{"formula": "trigonal Ca₂NF (calcium nitride fluoride)", "sg": "P3̄m1, trigonal", "xc": "GLLB-SC", "mean electron mass [m_e]": 0.45}
{"formula": "orthorhombic CuSn₃O₄", "sg": "Fmm2, orthorhombic", "xc": "r²SCAN+rVV10", "remark": "doubtful", "mean electron mass [m_e]": 1.55}